{"formula": "rhombohedral MgCd3(CO3)4", "sg": "R-3, No. 148", "case": "(01-18) surface", "xc": "r2SCAN+rVV10", "ionization potential [eV]": 6.56}
{"formula": "monoclinic Sr4GeN4", "sg": "P2_1/c, No. 14", "xc": "r²SCAN", "volume [Å³/atom]": 18.3}
{"formula": "monoclinic AgSbSeO2F6", "sg": "P2_1/c, No. 14", "xc": "G0W0@r2SCAN, before the exciton", "calculated band gap by G0W0, before the exciton [eV]": 4.60}
{"formula": "orthorhombic YCu6Ga6", "sg": "Immm, No. 71", "case": "(010) surface", "xc": "r²SCAN", "adsorption energy of H2O by r2SCAN [eV]": -0.97, "adsorption energy of NH3 by r2SCAN [eV]": -1.13, "adsorption energy of H2O less that of NH3 by r2SCAN [eV]": 0.163}
{"formula": "orthorhombic TaRe2B", "sg": "Cmcm, No. 63", "xc": "r²SCAN", "bulk modulus [GPa]": 340}
{"formula": "orthorhombic HfB", "sg": "Cmcm, No. 63", "xc": "r²SCAN", "formation energy [eV/atom]": -0.79, "expt.": "HfB (phase not stated): formation enthalpy = -47 kcal/mol, or -1.02 eV/atom (298 K)"}
{"formula": "Cu2SiS3", "sg": "Cmc21", "xc": "derived from HSE06, and from the study of doping limits (r2SCAN+rVV10, against HSE06's band edges)", "span between the two doping limits [eV]": 1.66}
{"formula": "orthorhombic Tb2Ni2In", "sg": "Cmmm, No. 65", "case": "(111) surface, ISPIN = 1", "xc": "r²SCAN", "surface energy [J/m2]": 1.22}
{"formula": "tetragonal U2PdC2", "sg": "I4/mmm, No. 139", "xc": "r2SCAN+rVV10", "remark": "the magnetic order is undecided", "magnetic moment [μB/atom]": 0.67}
{"formula": "rhombohedral BaBi3Fe3TiO12", "sg": "R3, No. 146", "xc": "r²SCAN", "shear modulus [GPa]": 39, "Young's modulus [GPa]": 105}
{"formula": "monoclinic InGa2AlO6", "sg": "C2/c, No. 15", "case": "Cu(i) center", "xc": "r2SCAN, against HSE06's band edges", "defect's deepest level, from the nearer band edge [eV]": 1.40}
{"formula": "beta-PbO2", "sg": "P4_2/mnm, No. 136", "xc": "r²SCAN", "density [g/cm³]": 9.39, "cohesive energy [eV/atom]": 3.80, "states at Fermi level [per eV per atom]": 0.043, "expt.": "density = 9.375 g/cm³ (plattnerite, given as specific gravity), cohesive energy = 3.34 eV per atom (heats of formation)"}
{"formula": "D023 TiAl3", "sg": "I4/mmm", "xc": "r²SCAN", "formation energy [eV/atom]": -0.44, "expt.": "TiAl3 (γ, I4/mmm): formation enthalpy = -142.3 kJ/mol"}
{"formula": "orthorhombic Mn2GeO4", "sg": "Pnma, No. 62", "xc": "r2SCAN+U", "remark": "without LO-TO splitting", "highest zone-center phonon [cm-1]": 763}
{"formula": "monoclinic IrGa15Si8Te8", "sg": "C2, No. 5", "xc": "r2SCAN+rVV10", "density [g/cm³]": 5.12, "energy above competing phases [meV/atom]": 123, "cohesive energy [eV/atom]": 3.63, "states at Fermi level [per eV per atom]": 0.11}
{"formula": "Sc4Ti3SnO14", "sg": "R-3m", "xc": "HSE", "calculated band gap [eV]": 4.31}
{"formula": "hexagonal CaAgGa", "sg": "P-6m2, No. 187", "xc": "r²SCAN", "bulk modulus [GPa]": 52}
{"formula": "cubic Ag6CdBr8", "sg": "Fm-3m, No. 225", "xc": "HSE", "calculated band gap [eV]": 2.14}
{"formula": "NbCuGa", "sg": "Amm2", "xc": "r²SCAN", "adsorption energy of F by r2SCAN [eV]": -2.057}
{"formula": "Mg2Ga2O5", "sg": "R3m", "xc": "r²SCAN", "magnetic moment [μB/atom]": 0.00}
{"formula": "fergusonite-type NdTaO4", "case": "(010) surface", "xc": "band alignment (HSE06, as a correction to r2SCAN+rVV10)", "remark": "4f levels left out", "limiting barrier from rutile TiO2 by HSE06 [eV]": -0.16, "barrier for holes from rutile TiO2 by HSE06 [eV]": -0.16, "barrier for electrons from rutile TiO2 by HSE06 at the most stable face [eV]": 2.45}
{"formula": "hexagonal EuGdPd2P2", "sg": "P6_3/mmc, No. 194", "xc": "r²SCAN", "formation energy [eV/atom]": -1.29}
{"formula": "monoclinic Sr4PI5", "sg": "C2/m, No. 12", "xc": "an estimate of Ce³⁺'s light (r2SCAN+U ΔSCF and a learned potential's force constants, scaled to measurement)", "estimated energy of Ce³⁺'s 5d-4f emission [eV]": 2.37}
{"formula": "monoclinic Sr3Zn3Ga", "sg": "C2/m, No. 12", "case": "(20-1) surface", "xc": "r²SCAN", "adsorption energy of whole CH4 in r2SCAN [eV]": -0.12}